[r²SCAN+rVV10] rhombohedral K2AuGa (R3m): formation energy from the elements = -0.19 eV/atom
[r2SCAN meta-GGA] tetragonal Fe5Ga2Si (I4/mmm), (100) facet: Ead of F using r²SCAN = -1.196 eV
[r2SCAN meta-GGA] orthorhombic YMg2Pt (Cmcm): crystal density = 6.34 g cm⁻³, energy relative to competing phases = 9 meV per atom, atomization energy per atom = 4.06 eV/atom, N(EF) = 0.52 per eV per atom
[r2SCAN meta-GGA] Zr3PdC (Cmcm): net magnetization = 0.00 μB/atom
[r2SCAN meta-GGA] Hf4BeN2 (Cmcm), (023) surface: E_surf = 2.29 J m⁻²
[the study of a defect (r²SCAN, against HSE06's band edges)] Sr2BeN2 (I4/mmm), Na on Sr's site: E_f(defect) at EF = (EV + EC)/2 for the most favorable chemical potentials = 1.56 eV
[RPBE] perovskite SrFeO3, (100) facet (remark: on the FeO2 side of (100), N next to Fe, H to O): E_ads(dissociated NH3, adjacent fragments, RPBE) = -0.18 eV
[r2SCAN meta-GGA] TmCuGa3 (I4mm): incompressibility = 99 GPa
[r²SCAN+rVV10] InVO4 (I-4): formation energy from the elements = -2.10 eV/atom
[r2SCAN meta-GGA] tetragonal Ta4NiB (P4/nbm), (201) facet, spin-unpolarized: E_surf = 3.05 J m⁻²
[r²SCAN+rVV10] Hg2Cd3SeS4 (Cm): shear modulus = 15 GPa, tensile modulus = 41 GPa
[r2SCAN meta-GGA] cubic TiMnFe4 (F-43m): shear modulus = 86 GPa, tensile modulus = 218 GPa